First-principles data

PET-OMat-S (machine-learned potential) gives Sc4BiTeS2 (Pmmm) (remark: doubtful: the cell and its end members may not have kept one structure) a Sc₄BiS₃–Sc₄BiTe₃ mixing energy (Pmmm endmembers as reference) of 115.6 meV/atom.